Calculated properties

Q: What does PBEsol give for V₅CN₄ in #187?
A: The D_calc is 6.33 g/cc, the energy relative to competing phases is 83 meV/atom and the DOS at E_F is 0.44 per eV per atom.

Q: What does r2SCAN+rVV10 give for chalcopyrite BeGeN₂?
A: The D_calc is 4.98 g/cc, the energy relative to competing phases is -169 meV/atom and the atomisation energy per atom is 5.21 eV per atom.